At the PBEsol level, Pd_Sc^0 in ScPd2Ni (#123) (32-atom cell) shows a mean outward shift of the defect site's first shell of neighbours of -0.030 Å and a largest shift of a host atom of 0.075 Å.
At the r2SCAN level, v_Pd^0 in La2PdAgGe2 (#187) (24-atom cell) shows a mean outward shift of the defect site's first shell of neighbours of 0.050 Å and a largest shift of a host atom of 0.050 Å.
At the r2SCAN level, v_Ga^0 (14-fold site) in ScCoGa3 (#221) (30-atom cell) shows a mean outward shift of the defect site's first shell of neighbours of -0.019 Å and a largest shift of a host atom of 0.305 Å.
At the r2SCAN level, v_Ti^0 (site 3 of 3) in NbTi5O12 (#12) (36-atom cell) shows a mean outward shift of the defect site's first shell of neighbours of 0.152 Å and a largest shift of a host atom of 0.201 Å.
At the r2SCAN level, v_Ni^0 in Ni2HfGe2 (#139) (25-atom cell) shows a mean outward shift of the defect site's first shell of neighbours of -0.228 Å and a largest shift of a host atom of 0.231 Å.
According to r2SCAN, Al_Hf^0 in Hf2IrAl8 (#123) (33-atom cell) has a mean outward shift of the defect site's first shell of neighbours of -0.044 Å and a largest shift of a host atom of 0.068 Å.
According to r2SCAN, a neutral Zn vacancy (next to 4 Se) in Cd2Zn2SSe3 (Amm2) (32-atom cell) has a mean outward shift of the defect site's first shell of neighbours of -0.123 Å and a largest shift of a host atom of 0.174 Å.
According to r2SCAN, v_Hg^0 (site 2 of 3) in wattersite (CrHg5O6) (24-atom cell) (remark: doubtful: the result may have an error that comes from the set-up or the analysis) has a mean outward shift of the defect site's first shell of neighbours of 0.332 Å.
According to r2SCAN, v_Hf^0 in HfRuSb (#216) (24-atom cell) has a mean outward shift of the defect site's first shell of neighbours of -0.025 Å and a largest shift of a host atom of 0.030 Å.
According to r2SCAN, v_La^0 (7-fold site) in La3InSn3 (#2) (28-atom cell) has a mean outward shift of the defect site's first shell of neighbours of -0.024 Å and a largest shift of a host atom of 0.170 Å.
At the PBEsol level, v_C^0 in TaAl2C2 (#194) (40-atom cell) shows a mean outward shift of the defect site's first shell of neighbours of 0.015 Å and a largest shift of a host atom of 0.049 Å.
At the r2SCAN level, v_Pd^0 (14-fold site) in Ti3Pd4 (#148) (28-atom cell) shows a mean outward shift of the defect site's first shell of neighbours of -0.114 Å and a largest shift of a host atom of 1.185 Å.
At the PBEsol level, v_Ti^0 (site 2 of 3) in titanium(III) sulfide (#163) (40-atom cell) shows a mean outward shift of the defect site's first shell of neighbours of -0.008 Å and a largest shift of a host atom of 0.065 Å.
According to r2SCAN, Lu_Na^0 in NaCaLuH6 (#174) (54-atom cell) (remark: doubtful: the result may have an error that comes from the set-up or the analysis) has a mean outward shift of the defect site's first shell of neighbours of -0.098 Å.
At the r2SCAN level, Au_Pd^0 in Pd2AuSn (#123) (32-atom cell) shows a mean outward shift of the defect site's first shell of neighbours of 0.020 Å and a largest shift of a host atom of 0.079 Å.
According to r2SCAN, v_Si^0 in Ge11Si (#6) (48-atom cell) has a mean outward shift of the defect site's first shell of neighbours of -0.234 Å and a largest shift of a host atom of 0.259 Å.
At the r2SCAN level, v_Sc^0 (site 1 of 3) in Sc3InAl4N8 (#8) (32-atom cell) shows a mean outward shift of the defect site's first shell of neighbours of 0.144 Å and a largest shift of a host atom of 0.175 Å.
At the r2SCAN level, Al_Ge^0 in Ta6AlGe (#200) (32-atom cell) shows a mean outward shift of the defect site's first shell of neighbours of 0.009 Å and a largest shift of a host atom of 0.012 Å.
According to r2SCAN, v_As^0 (site 4 of 4) in Ga8PAs4Sb3 (#8) (32-atom cell) has a mean outward shift of the defect site's first shell of neighbours of -0.114 Å and a largest shift of a host atom of 0.605 Å.
According to r2SCAN, v_C^0 in Ge5Si2C (#35) (32-atom cell) (remark: doubtful: a label or description may not fit the structure that was computed) has a mean outward shift of the defect site's first shell of neighbours of -0.233 Å.
At the r2SCAN level, v_Zr^0 (site 2 of 2) in ScZr4Se8 (#166) (26-atom cell) shows a mean outward shift of the defect site's first shell of neighbours of -0.029 Å and a largest shift of a host atom of 0.211 Å.
At the r2SCAN level, v_Sr^0 (14-fold site) in Sr5InGe2 (#69) (32-atom cell) shows a mean outward shift of the defect site's first shell of neighbours of -0.068 Å and a largest shift of a host atom of 0.261 Å.
According to r2SCAN, a neutral Cr vacancy in YCr4Cu3O12 (Im-3) (40-atom cell) (remark: doubtful) has a mean outward shift of the defect site's first shell of neighbours of 0.187 Å and a largest shift of a host atom of 0.221 Å.
At the r2SCAN level, v_Al^0 (3-fold site) in Ba4SrGaAl5 (#187) (33-atom cell) shows a mean outward shift of the defect site's first shell of neighbours of -0.072 Å and a largest shift of a host atom of 0.139 Å.
At the r2SCAN level, v_Lu^0 in LuNi4Cd (#216) (24-atom cell) shows a mean outward shift of the defect site's first shell of neighbours of -0.051 Å and a largest shift of a host atom of 0.333 Å.
At the r2SCAN+D3(BJ) level, S_Se^0 (site 4 of 4) in W3VS4Se4 (#8) (24-atom cell) shows a mean outward shift of the defect site's first shell of neighbours of -0.026 Å and a largest shift of a host atom of 0.034 Å.
According to PBEsol, Rh_Mn^0 in HfMnIrRh (#216) (32-atom cell) has a mean outward shift of the defect site's first shell of neighbours of 0.080 Å and a largest shift of a host atom of 0.095 Å.
According to r2SCAN, v_Ag^0 (site 1 of 3) in Ag5Al3 (#12) (24-atom cell) has a mean outward shift of the defect site's first shell of neighbours of -0.038 Å and a largest shift of a host atom of 0.074 Å.
At the r2SCAN level, Au_In^0 (site 2 of 3) in Pd4AuIn3 (#123) (32-atom cell) (remark: doubtful: the result may have an error that comes from the set-up or the analysis) shows a mean outward shift of the defect site's first shell of neighbours of 0.002 Å.
At the r2SCAN level, Rh_Sn^0 (site 1 of 3) in Ba2RhIr3Sn4 (#115) (30-atom cell) shows a mean outward shift of the defect site's first shell of neighbours of -0.045 Å and a largest shift of a host atom of 0.057 Å.
According to HSE06, v_O^0 (next to 2 La and 2 Lu) in LaY2Lu3O9 (#8) (30-atom cell) has a mean outward shift of the defect site's first shell of neighbours of 0.021 Å and a largest shift of a host atom of 0.116 Å.
At the r2SCAN level, Au_Ca^0 in CaPtAuAl2 (#129) (30-atom cell) shows a mean outward shift of the defect site's first shell of neighbours of -0.013 Å and a largest shift of a host atom of 0.127 Å.